First-principles data

- CsMgPO4 (P21/c): r²SCAN mean on site force constant (Cs) 29 N/m, mean on site force constant (Mg) 235 N/m, mean on site force constant (P) 1040 N/m, mean on site force constant (O) 347 N/m
- L10 NiFe (P4/mmm, no. 123): r²SCAN mean on site force constant (Fe) 157 N/m, mean on site force constant (Ni) 158 N/m
- Gd2GeO5 (C2/c): r²SCAN mean on site force constant (Gd) 222 N/m, mean on site force constant (Ge) 600 N/m, mean on site force constant (O) 216 N/m
- Al4SnS7 (Pc): r²SCAN mean on site force constant (Al) 208 N/m, mean on site force constant (Sn) 76 N/m, mean on site force constant (S) 154 N/m
- V2Si4O11 (P-1): r2SCAN+U mean on site force constant (V) 288 N/m, mean on site force constant (Si) 767 N/m, mean on site force constant (O) 360 N/m
- Cu3La3Sb4 (I-43d, no. 220): r²SCAN mean on site force constant (La) 103 N/m, mean on site force constant (Cu) 67 N/m, mean on site force constant (Sb) 104 N/m
- BeCd4Se5 (I-4, no. 82): r2SCAN+rVV10 mean on site force constant (Cd) 91 N/m, mean on site force constant (Be) 103 N/m, mean on site force constant (Se) 127 N/m
- BiYSe3 (R3m, no. 160): r2SCAN+rVV10 mean on site force constant (Y) 127 N/m, mean on site force constant (Bi) 96 N/m, mean on site force constant (Se) 87 N/m
- V (Im-3m): r²SCAN mean on site force constant (V) 105 N/m
- SrRh2Se4O12 (P2/m, no. 10): r²SCAN mean on site force constant (Sr) 92 N/m, mean on site force constant (Rh) 495 N/m, mean on site force constant (Se) 505 N/m, mean on site force constant (O) 237 N/m
- Al2CaP2 (P6_3/mmc, no. 194): r²SCAN mean on site force constant (Ca) 85 N/m, mean on site force constant (Al) 141 N/m, mean on site force constant (P) 150 N/m
- AlB2-type Ga2Ba: r²SCAN mean on site force constant (Ba) 47 N/m, mean on site force constant (Ga) 75 N/m
- CrCo3Mg2S8 (R-3m, no. 166): r²SCAN mean on site force constant (Mg) 122 N/m, mean on site force constant (Co) 237 N/m, mean on site force constant (Cr) 208 N/m, mean on site force constant (S) 167 N/m
- CaHAsO4·2H2O (Cc): r2SCAN+rVV10 mean on site force constant (Ca) 133 N/m, mean on site force constant (H) 250 N/m, mean on site force constant (As) 819 N/m, mean on site force constant (O) 380 N/m
- CoCu2Sr2O2S2 (I4/mmm, no. 139): r²SCAN mean on site force constant (Sr) 101 N/m, mean on site force constant (Cu) 34 N/m, mean on site force constant (Co) 193 N/m, mean on site force constant (O) 142 N/m, mean on site force constant (S) 95 N/m
- CrGaS3 (C2/c, no. 15): r²SCAN mean on site force constant (Ga) 177 N/m, mean on site force constant (Cr) 188 N/m, mean on site force constant (S) 156 N/m